Simulation summary

## PbSnSTe in R3m
r2SCAN+rVV10 results
remark: doubtful: the gap is so narrow that the bands may be inverted
electron effective mass m*: 0.15 m_e

## ordered In<sub>0.75</sub>Ga<sub>0.25</sub>As<sub>0.5</sub>Sb<sub>0.5</sub> in Pm, Sn at the Sb position (Sn<sub>Sb</sub>) (4-fold site), 25% Sn
optB88-vdW results
density of states N(E) averaged over approximately E<sub>F</sub> ± 0.4 eV: 0.377 states/eV per atom

## NbPS in Immm
PBE results
density of states N(E) averaged over approximately E<sub>F</sub> ± 0.2 eV: 0.588 states/eV per atom

## Mg<sub>3</sub>FeSi<sub>2</sub>O<sub>8</sub> in Pmc2<sub>1</sub>
PBEsol results
net spin moment: 0.29 μB per atom

## ordered In<sub>0.25</sub>Ga<sub>0.75</sub>Se in Cm, two-dimensional crystal, 2 layers
RPBE+D3 results
remark: doubtful
CBM depth below vacuum: 3.99 eV

## WS2, V substituting for W in a sheet, 1 in 12
LDA results
workfunction: 5.90 eV

## ordered In<sub>0.6</sub>Al<sub>0.4</sub>As<sub>0.8</sub>P<sub>0.2</sub> in P1
LDA results
electron effective mass m*: 0.04 m_e

## MnZn in Pm-3m
WC results
calculated band gap: 0.00 eV

## Ag<sub>2</sub>Se in Cmcm, (100) facet, 9.0 Å film
LAK results
remark: doubtful: it includes the strain energy of another functional's geometry
specific surface energy: 0.31 J/m^2

## Sc<sub>2</sub>Te<sub>3</sub>, As at the Te position (As<sub>Te</sub>) (6-fold site) in a sheet, 8.33% As
PBEsol results
workfunction: 5.56 eV

## dhcp La, (0001) facet, 6.1 Å film
revPBE results
workfunction: 3.12 eV
lab value: La (P63/mmc): work function = 3.3 eV (value at 0 K)

## Na<sub>6</sub>SbBi in P-6m2, (11-20) facet, 8.1 Å film
PBE results
specific surface energy: 0.37 J/m^2

## TiSnSe<sub>4</sub> in P2/m, Ga at the Sn position (Ga<sub>Sn</sub>), 1 in 4
PBE+D3(BJ) results
ΔE<sub>sub</sub>: 0.20 eV

## CsRbW4O12 in F-43m
r2SCAN results
density of states N(E) averaged over approximately E<sub>F</sub> ± 0.4 eV: 0.497 states/eV per atom

## gamma-MoC in P-6m2, (11-20) surface, 10.2 Å film
PBE results
calculated band gap: 0.00 eV
lab value: bulk MoC (phase not stated): band gap = 0 eV (a metal, no gap)

## ordered Hf<sub>0.5</sub>Zr<sub>0.5</sub> in P-6m2, (11-20) facet, 9.7 Å film
PBE results
mean nearest-neighbour distance: 3.044 Å
vertical distance between the film's topmost and bottommost nuclei: 7.790 Å
minimum interatomic distance: 3.010 Å

## InGaAlAs<sub>3</sub> in Imm2, (010) facet, 8.3 Å film
PBE results
specific surface energy: 0.56 J/m^2

## ZrSnS<sub>2</sub>Se<sub>2</sub> in Pm
HSE06 results
calculated band gap: 0.49 eV

## ordered Ge<sub>1.5</sub>Si<sub>1.5</sub>N<sub>4</sub> in R-3m, O at the N position (O<sub>N</sub>) (next to 3 Ge and 1 Si), 1 in 16
PBE results
ΔE<sub>sub</sub>: -1.17 eV

## LaY2LuO6 in P3m1
SevenNet-l3i5 (machine-learned potential) results
heat of formation: -3.47 eV atom⁻¹

## rock-salt AgBr in Fm-3m, Mg substituting for Ag, 1 in 16
PBEsol results
cell length a: 5.688 Å
⟨d⟩ from the doped site to its 6 NNs: 2.708 Å
relative change in volume per atom: 0.838 %

## ilmenite NaSbO<sub>3</sub> in R-3, (10-11) facet, 4.5 Å film
PBE0@PBE results
calculated band gap: 4.78 eV
lab value: bulk NaSbO3 (ilmenite, R-3): band gap = 3.6 eV

## ordered Ba<sub>0.5</sub>Sr<sub>0.5</sub>CaSn in Pmn2<sub>1</sub>, Y at the Ca position (Y<sub>Ca</sub>) (site 2 of 2), 1 in 8
PBE results
remark: doubtful: it includes the strain energy of another functional's geometry
ΔE<sub>sub</sub>: 0.42 eV

## LiPO<sub>2</sub>H<sub>2</sub> in C2/m, two-dimensional crystal, 1 layer
PBE+D3(BJ) results
CBM depth below vacuum: 0.91 eV

## NbC in F-43m, neutral Nb vacancy, 32-atom cell
PBE results
density of states N(E) averaged over approximately E<sub>F</sub> ± 0.4 eV: 0.439 states/eV per atom

## C54 TiSi<sub>2</sub> in Fddd, (100) facet, 3.6 Å film
PET-OMat-S (machine-learned potential) results
specific surface energy: 1.88 J/m^2

## δ-WN, (11-20) facet, 8.5 Å film
PBE results
density of states N(E) averaged over approximately E<sub>F</sub> ± 0.2 eV: 0.512 states/eV per atom

## CsKBr2 in R-3m, (11-20) surface, 7.4 Å film
PET-MAD-S 1.6+D3(BJ) (machine-learned potential) results
specific surface energy: 0.29 J/m^2

## ordered Cd<sub>0.5</sub>Hg<sub>0.5</sub>Se in P3m1, (11-20) facet, 4.3 Å film
PBEsol results
specific surface energy: 0.20 J/m^2

## ordered In<sub>0.6</sub>Ga<sub>0.4</sub>P<sub>0.6</sub>As<sub>0.4</sub> in R3m
MACE-MPA-0 (machine-learned potential) results
G<sub>VRH</sub>: 27.59 GPa
E<sub>VRH</sub>: 72.01 GPa
C<sub>11</sub>: 104.7 GPa
C<sub>12</sub>: 41.68 GPa
C<sub>13</sub>: 36.06 GPa
C<sub>33</sub>: 117.5 GPa

## chalcopyrite ZnSiP2 in I-42d, (110) surface, 9.5 Å film
LDA results
CBM depth below vacuum: 4.78 eV

## SbInSeTe<sub>2</sub>, two-dimensional crystal
PBEsol results
calculated max. energy gap near E<sub>F</sub>: 0.520 eV
calculated gap between the highest occupied and lowest unoccupied levels: 0.520 eV